Computed values

When PbNiB2O6 [#148] is calculated with r2SCAN+U, the mass density is 6.35 g/cc and the energy above the convex hull of competing phases is -12 meV per atom. When Nd2BC [#12] is calculated with rev-vdW-DF2, the mass density is 6.08 g/cc, the energy above the convex hull of competing phases is 0 meV per atom and the electronic density of states at the Fermi level N(EF) is 0.59 per eV per atom. Measurements on U2Na2O7 (clarkeite, R-3m) find a density of 6.39 g/cm³. When U2Na2O7 [#12] is calculated with DFT-r2SCAN, the mass density is 6.57 g/cc, the energy above the convex hull of competing phases is -43 meV per atom and the energy of cohesion is 6.02 eV/atom. When ThAg2Ba2Se5 [#12] is calculated with r2SCAN+rVV10, the mass density is 6.51 g/cc, the energy above the convex hull of competing phases is -7 meV per atom and the energy of cohesion is 4.71 eV/atom. We ran r2SCAN+U+rVV10 on NH4Cu4P4O12F4Cl [#129] and found that its mass density is 3.30 g/cc and its energy above the convex hull of competing phases is 4 meV per atom. When ZnFeO4 [P2/c] is calculated with DFT-r2SCAN, the mass density is 5.24 g/cc, the energy above the convex hull of competing phases is 196 meV per atom and the energy of cohesion is 3.98 eV/atom. When Ti2ON [#166] is calculated with DFT-r2SCAN, the mass density is 5.39 g/cc, the energy above the convex hull of competing phases is 39 meV per atom, the energy of cohesion is 6.58 eV/atom and the electronic density of states at the Fermi level N(EF) is 0.41 per eV per atom. We ran r2SCAN+rVV10 on SnCdAg2Se3S [#7] and found that its mass density is 5.57 g/cc, its energy above the convex hull of competing phases is 8 meV per atom and its energy of cohesion is 3.19 eV/atom.